Computed values

[r2SCAN+D3(BJ)] InGa7 [I4/mmm]: density of states within about 0.4 eV of the Fermi energy = 0.373 states/eV per atom
[r2SCAN+SOC] Au3 Ba1 Si1 [P21/m, No. 11]: density of states within about 0.4 eV of the Fermi energy = 0.361 states/eV per atom
[HSE06 hybrid DFT] Cu4 Dy1 In1 [F-43m, No. 216] (remark: doubtful: the cells may be in different spin or electronic states, so their differences needn't come from the stated change): density of states within about 0.4 eV of the Fermi energy = 0.729 states/eV per atom, electron spin polarization in an energy window around E_F = -91.90 %, largest single-site spin moment (m_max) = 4.984 μB
[GGA-PBEsol] Ag4Cu [P4/mmm], Mg substituting for Ag (site 5 of 5), 12.5% Mg: density of states within about 0.4 eV of the Fermi energy = 0.278 states/eV per atom
[HISS] S1 Se4 Te1 Zr3 [P3m1, No. 156] (remark: doubtful: the average over energy may be far from the value at the Fermi level itself, and can even change the other way): density of states within about 0.4 eV of the Fermi energy = 0.083 states/eV per atom
[DFT-LDA] Ni4 Pt3 [R3m, No. 160], iron-for-nickel substitution (Fe(Ni)) (site 3 of 4), 25% Fe: density of states within about 0.4 eV of the Fermi energy = 1.388 states/eV per atom, electron spin polarization in an energy window around E_F = -37.37 %, total magnetization of the cell = 5.283 μB, largest single-site spin moment (m_max) = 2.611 μB
[SCAN+rVV10] Np1 Sb1 Se1 [P4/nmm, No. 129], iodine-for-selenium substitution (I(Se)), 1 in 8: density of states within about 0.4 eV of the Fermi energy = 2.166 states/eV per atom, electron spin polarization in an energy window around E_F = 93.30 %, total magnetization of the cell = 31.72 μB, largest single-site spin moment (m_max) = 4.047 μB
[r2SCAN+D3(BJ)] PtAg3 [Pm-3m], Mg substituting for Ag, 1 in 24: density of states within about 0.4 eV of the Fermi energy = 0.256 states/eV per atom